Formula  Symmetry  System  Functional  Remark  E_form [eV atom⁻¹]
LaIrRhO₆  P312  -  PBEsol  not the ground state  -1.52
Au₅In₂Sb₂  P-3m1  -  HSE06  doubtful: it includes the strain energy of another functional's geometry  -0.02
Ti₆C₂N  P4₂/mnm  -  N12  -  -0.88
Au6GeBi2  P-3m1  -  SCAN+rVV10  doubtful: it includes the strain energy of another functional's geometry  0.07
TaW₂  P6₃/mmc  -  BLYP  doubtful: it includes the strain energy of another functional's geometry  0.09
ordered MgAl₀.₅Ga₁.₅O₄  R-3m  -  SevenNet-l3i5 (machine-learned potential)  -  -2.34
AuSn4Sb3  Pmn21  -  r²SCAN  -  0.02
YGaGe  P3m1  -  LDA  doubtful: it includes the strain energy of another functional's geometry  -0.72
ordered Cd₀.₂₅Zn₀.₂₅Hg₀.₅S₀.₂₅Te₀.₇₅  Amm2  -  BEEF-vdW  -  -0.27
Ta3WRu2  P4/mmm  -  HSE06  doubtful: it includes the strain energy of another functional's geometry  -0.43
Cd₂Hg₄S₃Se₃  Cm  -  LDA  -  -0.33
InSeF  C2/m  two-dimensional structure, 1 layer thick  PET-MAD-S 1.6+D3(BJ) (machine-learned potential)  -  -1.53
In8P7N  P3m1  -  HSE06  doubtful: it includes the strain energy of another functional's geometry  -0.23
La₂TaN₃O  Immm  -  MACE-MPA-0 (machine-learned potential)  -  -1.87
6H-BaFeO3  P63/mmc  -  r2SCAN+rVV10  doubtful: it includes the strain energy of another functional's geometry  -2.32
Sn₂TiO₄  P4₂/mbc  -  r2SCAN+rVV10  -  -2.26
HfZr₂SnO₈  P-42m  -  WC  doubtful: it includes the strain energy of another functional's geometry  -3.04
Li₂BaSiSTe₂Se  Cm  -  PBEsol  -  -1.08
Ag₄SnSb  P4/mmm  -  LDA  doubtful: it includes the strain energy of another functional's geometry  0.08
Zr₂TaWSi₂  Pmn2₁  -  PBEsol  -  -0.77
Sc₅Rh₄Sn  P4/mmm  -  r²SCAN  -  -0.98
Au₉Cu  P2/m  -  r²SCAN  -  0.00
NbPd7  I4/mmm  -  HSE06  doubtful: it includes the strain energy of another functional's geometry  -0.39
Ta₅Mo₄  I4/mmm  -  MS0  doubtful: it includes the strain energy of another functional's geometry  -0.16